Computed values

1. Co2Al3 [I4/mmm]: r²SCAN interband ε2 at 3 eV 15, interband ε2 at 5 eV 16
2. Ca2Ni2Ge [C2/c]: r²SCAN interband ε2 at 0.5 eV 47, interband ε2 at 0.75 eV 28, interband ε2 at 1 eV 26, interband ε2 at 1.25 eV 20, interband ε2 at 1.5 eV 22, interband ε2 at 2 eV 15
3. TiTa3C4 [Pm-3m]: r²SCAN interband ε2 at 3 eV 6.6, interband ε2 at 5 eV 13
4. La2Mg3Ga2 [C2/m]: r²SCAN interband ε2 at 3 eV 10, interband ε2 at 5 eV 5.9
5. MgSc2Zr3N6 [C2/m]: r²SCAN interband ε2 at 3 eV 2.7, interband ε2 at 5 eV 4.6
6. PdIn3 [Pnma]: r²SCAN interband ε2 at 3 eV 9.4, interband ε2 at 5 eV 5.3
7. HfNiIr2 [P4/mmm]: r²SCAN interband ε2 at 3 eV 27, interband ε2 at 5 eV 12
8. BaIr4Si4 [I4/m]: r²SCAN interband ε2 at 3 eV 9.9, interband ε2 at 5 eV 9.3
9. Cu2HfGe [Cmcm]: r²SCAN interband ε2 at 3 eV 16, interband ε2 at 5 eV 11
10. MgHg [Pm-3m]: r²SCAN interband ε2 at 3 eV 8.1, interband ε2 at 5 eV 1.6
11. YSc2Ag [Immm]: r²SCAN interband ε2 at 3 eV 8.3, interband ε2 at 5 eV 3.7
12. LaMg2Au2Zn2 [R-3m]: r²SCAN interband ε2 at 3 eV 8.6, interband ε2 at 5 eV 6.5
13. PtInTe [Pca21]: r²SCAN interband ε2 at 3 eV 20, interband ε2 at 5 eV 7.7
14. AgGa4Al [C2/c]: r²SCAN interband ε2 at 3 eV 9.2, interband ε2 at 5 eV 2.7
15. Ti3Rh4In [R-3m]: r²SCAN interband ε2 at 0.5 eV 62, interband ε2 at 0.75 eV 39, interband ε2 at 1 eV 23, interband ε2 at 1.25 eV 23, interband ε2 at 1.5 eV 23, interband ε2 at 2 eV 16
16. VNiAl2 [P4/mmm]: r²SCAN interband ε2 at 3 eV 15, interband ε2 at 5 eV 9.2
17. HfFeIr [Imma]: r²SCAN interband ε2 at 0.5 eV 41, interband ε2 at 0.75 eV 33, interband ε2 at 1 eV 34, interband ε2 at 1.25 eV 31, interband ε2 at 1.5 eV 33, interband ε2 at 2 eV 29
18. Hf5Ge2Si2 [Cmce]: r²SCAN interband ε2 at 0.5 eV 63, interband ε2 at 0.75 eV 28, interband ε2 at 1 eV 26, interband ε2 at 1.25 eV 25, interband ε2 at 1.5 eV 25, interband ε2 at 2 eV 16
19. AgAuTe2S2 [P2/c]: r2SCAN+rVV10 interband ε2 at 3 eV 9.4, interband ε2 at 5 eV 8.3
20. Lu2CH2 [P-3m1]: r²SCAN interband ε2 at 3 eV 5.8, interband ε2 at 5 eV 5.7
21. Y2RuPtC [P4/mmm]: r²SCAN interband ε2 at 0.5 eV 74, interband ε2 at 0.75 eV 35, interband ε2 at 1 eV 20, interband ε2 at 1.25 eV 20, interband ε2 at 1.5 eV 12, interband ε2 at 2 eV 8.9
22. LaMnO3 [Pm-3m]: r2SCAN+U interband ε2 at 3 eV 0.30, interband ε2 at 5 eV 3.8
23. Mn2RuAl [F-43m]: r²SCAN interband ε2 at 3 eV 16, interband ε2 at 5 eV 7.1
24. CaCu10In [Pmmm]: r²SCAN interband ε2 at 0.5 eV 92, interband ε2 at 0.75 eV 57, interband ε2 at 1 eV 34, interband ε2 at 1.25 eV 28, interband ε2 at 1.5 eV 17, interband ε2 at 2 eV 11
25. RuRhPt2 [I-4m2]: r²SCAN interband ε2 at 3 eV 16, interband ε2 at 5 eV 4.1
26. Fe2Co3 [R-3m]: r²SCAN interband ε2 at 3 eV 20, interband ε2 at 5 eV 5.1
27. La8PtGa2 [C2/m]: r²SCAN interband ε2 at 0.5 eV 94, interband ε2 at 0.75 eV 61, interband ε2 at 1 eV 45, interband ε2 at 1.25 eV 40, interband ε2 at 1.5 eV 33, interband ε2 at 2 eV 24
28. SrMnNiP2 [I-4m2]: r²SCAN interband ε2 at 3 eV 7.0, interband ε2 at 5 eV 7.4
29. Ti2Ir2Sn [P4/mbm]: r²SCAN interband ε2 at 3 eV 23, interband ε2 at 5 eV 12
30. NbPt12In3 [P4/mmm]: r²SCAN interband ε2 at 0.5 eV 34, interband ε2 at 0.75 eV 37, interband ε2 at 1 eV 36, interband ε2 at 1.25 eV 42, interband ε2 at 1.5 eV 43, interband ε2 at 2 eV 42
31. Sc4ZnAl3 [R-3m]: r²SCAN interband ε2 at 0.5 eV 3.0, interband ε2 at 0.75 eV 8.3, interband ε2 at 1 eV 11, interband ε2 at 1.25 eV 17, interband ε2 at 1.5 eV 39, interband ε2 at 2 eV 28
32. La8SiP3Cl4 [R-3m]: r2SCAN+rVV10 interband ε2 at 3 eV 5.0, interband ε2 at 5 eV 5.6